Calculated properties

Task: estimate the PBEsol on HSE06 geometries result for F on O's site next to Ti on Hf's site in HfSiO4 [I41/amd] (charge 0, spin 1/2, about Cs symmetry, nucleus: Ti with 7 O at 2.01 to 2.33 Å, part of the defect and with the most spin) (remark: transition-metal guests' couplings missed their lab check; the orbital term is left out, and may be large).
Answer: axial component of the ⁴⁷Ti hyperfine tensor, (A∥ − a_iso)/2 15.5 MHz